Simulation summary

When CoNi₃ (space group #129) is calculated with PBEsol, the atomic volume is 10.4 Å³ per atom.

When CsHg₂InTe₄ (space group #23) is calculated with PET-OMat-S (machine-learned potential), the shear modulus (VRH average) is 4.88 GPa, the Hill Young's modulus EH is 12.36 GPa, the νH is 0.267, the aggregate compressional wave velocity VP is 1.679 km s⁻¹, the polycrystalline transverse sound velocity is 0.947 km s⁻¹ and the elastic Debye temperature θD is 88.66 K.